rock-salt scandium arsenide, (001) facet, d_slab = 13.5 Å by SOGGA → surface energy γ 0.84 J m-2
Ga4NP2As (P3m1), (11-20) surface, 3.7 Å film by DFT (PBEsol) (remark: doubtful: the reference from which the result counts may be unsound) → surface energy γ 0.38 J m-2